Simulation summary

Calculations on Va_Zn–H_i in zinc selenide (charge -1, C3v symmetry, local vibrational mode: the highest of 2, mainly a stretch of Se-H) with r2SCAN yield a single-mode anharmonic fundamental ν01 of 2138 cm⁻¹, an anharmonic first-overtone frequency of 4143 cm⁻¹, an anharmonic fundamental wavenumber with deuterium substituted for hydrogen of 1548 cm⁻¹, a ν(H)/ν(D) (anharmonic) of 1.381 and a relative frequency shift due to anharmonicity Δν_anh/ν_harm of -5.6 %.
Calculations on Al_Zn-doped cubic ZnS (F-43m) at 1.56% Zn-site occupancy (4.0×10^20 cm^-3) (neutral dopants in a periodic supercell, undoped r2SCAN lattice parameters, without SOC) with TASK on r2SCAN geometries (remark: the same calculation in HSE06 missed its lab check) yield a theoretical band gap change of the undoped host at the same electron concentration in a jellium background of -0.028 eV, an upward shift of the absorption onset energy (pristine host, same electron density, uniform neutralising background) of 0.679 eV, a conductivity effective mass of the undoped host with an equal electron concentration in jellium of 0.397 m_0 and an unscreened Drude plasma energy with the dopants replaced by jellium at the same free-electron density of 1.18 eV.
With r2SCAN, we obtain for an O atom (bonded to 1 In and 2 Ga; 2.51 Å from the defect) at an O vacancy (charge +2; the missing O was bonded to 3 In and 1 Ga; nearest metals In at 2.3 Å, Ga at 2.4 Å, In at 2.5 Å, In at 3.2 Å and Ga at 3.5 Å) in a-InGaO (In:Ga = 2:1) (remark: such values missed their lab check; a learned potential made the glass) a nuclear quadrupole coupling constant C_Q of ¹⁷O of 5.15 MHz and an asymmetry parameter of the nuclear quadrupole interaction of 0.88.
Calculations on the gas-phase addition Mo((CH3)3CN)2Cl2 + Si2H6 → Mo(SiH3NC(CH3)3)((CH3)3CN)(SiH3)Cl2 with ωB97X-D3(BJ) yield a Δ‡S at 298 K and 1 bar (singlet PES, referenced to separated reactants) of -194.1 J/(mol K) and a ΔE_ZPE (singlet TS minus separated reactants) of 10.3 kJ mol⁻¹.
Calculations on the gas-phase protonolysis TS for SiHI2N(CH3)2 + HI → SiI3N(CH3)2 + H2 (on the singlet surface) with ωB97X-D3(BJ) yield an interatomic distance of the nascent H-H bond of 0.88 Å and a Mayer bond-order index for the developing H-H bond of 0.48.
With HSE06, we obtain for F on O's site next to a vacancy of O in theta-Al2O3 (space group C2/m) (charge 0, spin 1/2, on the O site with 3 Al at a mean 1.83 Å and the O site with 3 Al at a mean 1.79 Å, about C1 symmetry, nucleus: Al with 3 O at 1.78 to 1.84 Å and 1 Al at 2.46 Å, 2.46 Å from the atom with the most spin) (remark: the isotropic part lacks core polarization) an a_iso(²⁷Al) of 276 MHz and an axial part b of the aluminum-27 hyperfine interaction (A∥ = A_iso + 2b) of 19.4 MHz.
Calculations on an O atom (neighbours Zn at 2.00 Å (which has 5 O), Zn at 2.02 Å (5 O), Zn at 2.06 Å (4 O), Zn at 2.17 Å (5 O), In at 2.17 Å (6 O)) in a-InZnO (In:Zn = 1:5) (quenched structure 3, no defects, broadening of 1 eV, energy axis shifted so the ZnO peak matches experiment) with r2SCAN with a full core hole (remark: such values missed their lab check; a learned potential made the glass) yield an E_onset (O K-edge, σ = 0.25 Mb) of 532.07 eV, a centre of gravity of the oxygen K-edge X-ray absorption spectrum over 528–548 eV of 538.83 eV, an O K-edge XAS peak position (1st of 2 peaks) of 533.9 eV and an E_peak (O K-edge XAS, 2nd of 2 peaks) of 539.3 eV.
With HISS, we obtain for Si_i in silicon (total magnetic moment 1 μB for q = +1 and 0 μB for q = 0, metastable configuration at q = +1) (remark: one charge is never the lowest (negative U); one vibration describes it poorly; such values missed their lab check) a mean number of phonons emitted (Huang–Rhys factor) on relaxing in charge state +1 from the charge 0 geometry of 25, an effective phonon energy ħΩ in charge state +1, along the +1/0 configuration coordinate of 14 meV, a mean number of phonons emitted (Huang–Rhys factor) on relaxing in charge state 0 from the charge +1 geometry of 25, an effective phonon energy ħΩ in charge state 0, along the +1/0 configuration coordinate of 16 meV, a luminescence band width at 0 K for capture of an electron by the defect with charge +1 of 0.14 eV and an emission FWHM at 0 K for hole capture in charge state 0 of 0.12 eV.
With r2SCAN, we obtain for polar orthorhombic ZrO2 (space group Pca2_1) with 6.25% of the cations replaced by Mg and 12.5% by Ta (zero stress, single Zr26Ta4Mg2O64 SQS, single domain, axis 1 ∥ long axis, axis 3 ∥ P (fluorite reference)) (remark: not checked against measurements) a 33 component of the piezoelectric strain tensor d of -2.1 pm/V, a 31 component of the piezoelectric strain tensor d of -7.0 pm/V, a 32 component of the piezoelectric strain tensor d of -2.5 pm/V, a 15 component of the piezoelectric strain tensor d of -5.1 pm/V, a 24 component of the piezoelectric strain tensor d of 9.0 pm/V and a d33,f piezo coefficient of a clamped thin film (c-axis direction) of -4.45 pm/V.
With rev-vdW-DF2, we obtain for Si3H8* → SiH3SiH2SiH2* + H* on the Si-terminated TaSi2(10-12) surface with 7.9 CH3O/nm² preadsorbed (1.53 nm² of surface per periodic cell) (remark: this method missed its lab check on clean surfaces' barriers; the layer has a lower arrangement that the search missed; the surface itself rearranges; counts from the reactant's rearranged layer; the top may be too high, as its layer is in a higher form than the reactant's; the search may have missed a lower arrangement of the layer; may include a further rebuilding of the surface; getting through the layer probably has a higher barrier) an ETS − E(gas-phase reactant) of 0.78 eV.
Calculations on a perovskite SrTiO3/SrZrO3 (001) superlattice (1/3 layers, relaxed at zero stress, Pc, referred to pseudocubic axes, a ≤ b, uniform domain at 0 K, clamped) with PBEsol (remark: not checked against measurements; the cell is polar, so this may be a frozen ferroelectric's response; its force constants are noisier than usual; omits the quantum motion that keeps real SrTiO3 non-polar) yield a smallest principal static dielectric constant εs,min of 36.0, a middle eigenvalue of the static dielectric tensor of 36.5 and a largest principal zero-frequency dielectric constant of 57.3.
Calculations on an interstitial Co in organosilicate glass (SiCOH), CH3/Si = 1/3 (charge state -1, averaged over the lowest-energy site in each cell) with r2SCAN (remark: this method missed its lab check; the glass is a bond-switching model) yield a dNN of Co of 1.85 Å.
Calculations on cubic niobium nitride (space group #225) (under uniaxial compression along [100], all other stress components relaxed) with r2SCAN (remark: in r2SCAN the structure is unstable, or nearly so, even before it's strained) yield a true stress in compression at 27% strain of 408.0 GPa and a true stress in compression at 28% strain of 421.3 GPa.
With HSE06-D3(BJ)//r2SCAN+rVV10, we obtain for the etch reaction AgCl(s) + DME(g) → AgCl(DME)(g) (DME = 1,2-dimethoxyethane) of bulk solid AgCl (space group Fm-3m) (remark: only r2SCAN+rVV10 has a lab check's verdict) an overall reaction energy per atom removed of 1.41 eV.
With r2SCAN+rVV10, we obtain for the reaction Sc(C2H5)2* + F* + Zn(C2H5)2(g) → Sc(C2H5)3* + ZnF(C2H5)(g) at a top Sc atom (originally bonded to 5 F) on fivefold site of ScF3(100) (simulation cell with a 1.62 nm² cross-section parallel to the surface) (remark: not checked against measurements; includes a rearrangement of the surface) an energy of reaction for ligand uptake of 1.85 eV.
With ωB97X-D3(BJ), we obtain for the gas-phase insertion reaction of GeH2 with GeCl4 giving GeH2ClGeCl3 a Δ‡S at 298 K and 1 bar (singlet PES, referenced to separated reactants) of -147.1 J/(mol K) and a ΔE_ZPE (singlet TS minus separated reactants) of 8.2 kJ mol⁻¹.
Calculations on Ir on Ga's site in zinc-blende GaP (space group F-43m) (with the pure elements as reservoirs) with HSE06 (remark: a hybrid suits this metal reservoir poorly; not checked against measurements) yield a formation energy E_f of the defect with charge -2 for a Fermi level at the top of the valence band of 4.85 eV.
With r2SCAN, we obtain for an In atom (bonded to 5 O; 2.91 Å from the defect) at interstitial H (charge +1; as a hydroxyl; nearest metals Zn at 2.3 Å, Zn at 2.5 Å, In at 2.6 Å, In at 2.9 Å and Zn at 2.9 Å) in a-InZnO (In:Zn = 1:3) (remark: such values missed their lab check, which had only other elements; a learned potential made the glass; includes a lasting rearrangement of the glass) a ¹¹⁵In quadrupolar coupling constant C_Q of 245 MHz and an asymmetry parameter of the nuclear quadrupole interaction of 0.59.
With RPBE ΔSCF on r2SCAN+rVV10 geometries, we obtain for a surface Pt atom (bonded to 9 Pt, and to C of the adsorbate; 0.2 Å above the adsorbate-free surface's top heavy atom; one of 3 alike) beside the adsorbed product of the step CCTBA → CO* + C11H10Co2O5* (CCTBA dissociates at its Co-C bond) on clean Pt(111) (0.94 nm⁻² coverage) (remark: its lab check passed, but had no case like this; the program warned about the relaxation's electronic state; the product may have lower forms) a Pt 4f7/2 BE (vs. EF, one-point calibration to experiment) of 71.68 eV and an EB(Pt 4f7/2) − EB(substrate Pt 4f7/2) of 0.61 eV.
With r2SCAN on PBEsol geometries, we obtain for randomly distributed Al vacancies in orthorhombic Al-Ni compound Al3Ni (space group #62) (6.2 defects per 100 lattice sites, i.e. 8% of the Al sublattice) (remark: the lattice partly rebuilt itself on relaxing; a cell changed shape, which a film might not allow; not fully relaxed) an approximate relative contribution of aluminum to the PDOS at EF of 31 % and an approximate relative contribution of nickel to the PDOS at EF of 69 %.
Calculations on the gas-phase ligand exchange Ru(CH2CHCH2)2(cod) + BH3 → RuH(CH2CHCH2)(cod) + BH2CH2CHCH2 (cod: 1,5-cyclooctadiene) with ωB97M-V//ωB97X-D3(BJ) (remark: not checked against measurements) yield a 298 K reaction enthalpy of 52.3 kJ mol⁻¹, a ΔG of reaction at 100 °C and 1 bar of 23.5 kJ mol⁻¹, a ΔG of reaction at 200 °C and 1 bar of 16.2 kJ mol⁻¹, a ΔG of reaction at 300 °C and 1 bar of 9.1 kJ mol⁻¹ and a ΔG of reaction at 400 °C and 1 bar of 2.0 kJ mol⁻¹.
Calculations on one H2O molecule in amorphous-phase GeO2 with transition-state theory on r2SCAN+rVV10 (remark: not checked against measurements; a learned potential made the glass; may hold only below about 10^-1 Pa; uncertain by an order of magnitude or more; a real film may be far more permeable; in some cells what the saddle joins is unconfirmed, or one of the path's saddles is unconfirmed, so the barrier may be too low, or a lower path may be missing, or the gas only turns or shifts at the saddle) yield a log10 of the permeation coefficient in mol/(m·s·Pa) (low-pressure limit, 25 °C, median of 5 cells) of -13.5.
Calculations on the gas-phase dissociation Co(CO)(NO)(NMe3) → Co(NO)(NMe3) + CO with PBE0-D3(BJ)//ωB97X-D3(BJ) (remark: not checked against measurements) yield a 0 K bond dissociation energy of 1.50 eV.
With r2SCAN, we obtain for O_i in ferroelectric orthorhombic hafnia (net spin moment: 0 μB for charge 0, 1 μB for charge -1) (remark: one charge is never the lowest (negative U)) a mass-weighted structural difference ΔQ = (Σ mi ΔR_i²)^½ between charge states 0 and -1 of 4.15 amu^½ Å and a max. atomic displacement, 0/-1 of 0.40 Å.